Compound; Space group; Method; min. optical phonon freq. at Γ (imag. as negative) [1/cm]
Ta2WMo3N4; P4mm; MACE-MPA-0 (machine-learned potential); 44.60